With LDA, we obtain for polar orthorhombic (Pca21) ZrO2 with N on 3.12% of the anion sites and F on 3.12% of the anion sites (stress-free, Zr32O60N2F2 cell, uniform polarization reversal through the tetragonal structure) (remark: the same calculation in r2SCAN+rVV10 missed its lab check; real films switch at far lower fields) a forward-switching intrinsic Ec, from the steepest gradient of the energy–polarization path of 11.1 MV/cm and a backward intrinsic coercive field (maximum-slope estimate from the switching path) of 10.4 MV/cm.

Calculations on the polar Pca2₁ phase of ZrO2 with 6.25 cat.% Ga and compensating vacancies on 1.56% of O sites ((001) thin film, in-plane biaxial strain +2%, one Zr30Ga2O63 quasirandom supercell, homogeneous ferroelectric switching along the Pbcm path in which O²⁻ penetrates the cation planes) with r2SCAN (remark: the same calculation in r2SCAN+rVV10 missed its lab check; real films switch at far lower fields) yield a forward-switching intrinsic Ec, from the steepest gradient of the energy–polarization path of 17.1 MV/cm and a backward intrinsic coercive field (maximum-slope estimate from the switching path) of 15.0 MV/cm.

Calculations on wurtzite GaN alloyed with Mg and W at 37.5% and 12.5% of the cation sites, respectively (zero external stress, single Ga24Mg18W6N48 SQS cell, concerted ferroelectric switching via layered hexagonal geometry) with r2SCAN (remark: the same calculation in r2SCAN+rVV10 missed its lab check; an electronic state is unsure; real films switch at far lower fields) yield a forward-switching intrinsic Ec, from the steepest gradient of the energy–polarization path of 16.2 MV/cm and a backward intrinsic coercive field (maximum-slope estimate from the switching path) of 14.1 MV/cm.

Calculations on wurtzite AlN alloyed with Mg and Si at 8.33% and 8.33% of the cation sites, respectively ((0001) epitaxial film, biaxial strain of -2%, alloy modelled by one Al40Mg4Si4N48 SQS, spatially uniform P reversal passing through hexagonal BN-like layers) with LDA (remark: the same calculation in r2SCAN+rVV10 missed its lab check; real films switch at far lower fields) yield a forward-switching intrinsic Ec, from the steepest gradient of the energy–polarization path of 45.5 MV/cm and a backward intrinsic coercive field (maximum-slope estimate from the switching path) of 45.5 MV/cm.

With LDA, we obtain for polar orthorhombic (Pca21) HfO2 with Si on 6.25% of the cation sites and Ti on 6.25% of the cation sites (stress-free, one quasi-random Hf28Si2Ti2O64 cell, uniform polarization reversal with oxygen crossing the cation planes, through Pbcm) (remark: the same calculation in r2SCAN+rVV10 missed its lab check; the polar phase is strongly distorted; real films switch at far lower fields) a forward-switching intrinsic Ec, from the steepest gradient of the energy–polarization path of 25.4 MV/cm and a backward intrinsic coercive field (maximum-slope estimate from the switching path) of 22.6 MV/cm.

Calculations on the polar Pca2₁ phase of HfO2 with 6.25 cat.% La and compensating vacancies on 1.56% of O sites ((111) layer under equibiaxial strain of -1%, one Hf30La2O63 special quasi-random cell, domain-wall-free switching with interchange of spacer and polar sublayers) with LDA (remark: the same calculation in r2SCAN+rVV10 missed its lab check; real films switch at far lower fields) yield a forward-switching intrinsic Ec, from the steepest gradient of the energy–polarization path of 10.2 MV/cm and a backward intrinsic coercive field (maximum-slope estimate from the switching path) of 9.4 MV/cm.

With LDA, we obtain for the polar Pca2₁ phase of HfO2 with 6.25 cat.% Y and compensating vacancies on 1.56% of O sites ((111) film with εxx = εyy = 0% in the film plane, one Hf30Y2O63 SQS supercell, all polar units switched together via the tetragonal phase) (remark: the same calculation in r2SCAN+rVV10 missed its lab check; real films switch at far lower fields) a forward-switching intrinsic Ec, from the steepest gradient of the energy–polarization path of 13.7 MV/cm and a backward intrinsic coercive field (maximum-slope estimate from the switching path) of 12.5 MV/cm.

Calculations on wurtzite AlN alloyed with Li and Si at 2.08% and 4.17% of the cation sites, respectively (zero external stress, single Al45Si2LiN48 SQS cell, concerted ferroelectric switching via layered hexagonal geometry) with r2SCAN (remark: the same calculation in r2SCAN+rVV10 missed its lab check; real films switch at far lower fields) yield a forward-switching intrinsic Ec, from the steepest gradient of the energy–polarization path of 31.7 MV/cm and a backward intrinsic coercive field (maximum-slope estimate from the switching path) of 32.0 MV/cm.

Calculations on polar orthorhombic Hf0.5Zr0.5O2 (space group Pca2_1) with 6.25% of the cations replaced by Ba and 6.25% by W (at zero stress, one Hf14Zr14Ba2W2O64 SQS realization, spatially uniform switching, roles of polar and spacer layers exchanged) with PBEsol (remark: the same calculation in r2SCAN+rVV10 missed its lab check; real films switch at far lower fields) yield a forward-switching intrinsic Ec, from the steepest gradient of the energy–polarization path of 5.1 MV/cm and a backward intrinsic coercive field (maximum-slope estimate from the switching path) of 8.6 MV/cm.

Calculations on polar orthorhombic (Pca21) HfO2 with Gd on 6.25% of the cation sites and compensating vacancies on 1.56% of the O sites ((111) film at -3% biaxial strain, one quasi-random Hf30Gd2O63 cell, uniform polarization reversal with the polar and spacer layers swapping roles) with LDA (remark: the same calculation in r2SCAN+rVV10 missed its lab check; real films switch at far lower fields) yield a forward-switching intrinsic Ec, from the steepest gradient of the energy–polarization path of 11.6 MV/cm and a backward intrinsic coercive field (maximum-slope estimate from the switching path) of 8.0 MV/cm.

With LDA, we obtain for wurtzite Al0.75Sc0.25N with Si on 6.25% of the cation sites and compensating vacancies on 2.08% of the cation sites ((0001) film at +2% biaxial strain, one quasi-random Al32Sc12Si3N48 cell, uniform polarization reversal through the layered hexagonal structure) (remark: the same calculation in r2SCAN+rVV10 missed its lab check; real films switch at far lower fields) a forward-switching intrinsic Ec, from the steepest gradient of the energy–polarization path of 15.2 MV/cm and a backward intrinsic coercive field (maximum-slope estimate from the switching path) of 15.4 MV/cm.

Calculations on wurtzite AlN alloyed with Zn and Hf at 16.7% and 16.7% of the cation sites, respectively ((0001) epitaxial film, biaxial strain of +3%, alloy modelled by one Al32Zn8Hf8N48 SQS, spatially uniform P reversal passing through hexagonal BN-like layers) with r2SCAN+rVV10 (remark: this method missed its lab check; real films switch at far lower fields) yield a forward-switching intrinsic Ec, from the steepest gradient of the energy–polarization path of 16.3 MV/cm and a backward intrinsic coercive field (maximum-slope estimate from the switching path) of 15.7 MV/cm.